Computed values

* clean Si(001) 2×1 surface terminated by two atomic layers of Ge, neutral As atom on Si's site, 2.36 nm² cell: HSE06-D3(BJ)//r2SCAN+rVV10 (remark: r2SCAN+rVV10 missed its lab check; its electronic state is in doubt; the reference has a trapped carrier, so it depends on that one's depth) segregation energy from layer 9 to layer 4 (beneath a dimer row), negative if favorable -0.31 eV
* clean Si(001)-2×1, with its top layer of Ge, neutral In atom on Si's site, 2.36 nm² cell: rev-vdW-DF2//r2SCAN+rVV10 (remark: r2SCAN+rVV10 missed its lab check; includes a rearrangement of the surface; may include the trapping of the dopant's carrier) segregation energy from layer 9 to layer 4 (beneath a dimer row), negative if favorable -0.31 eV